First-principles data

With GGA-PBEsol, we obtain for ErNi4Ag (F-43m, #216) a V/N of 13 Å³ per atom.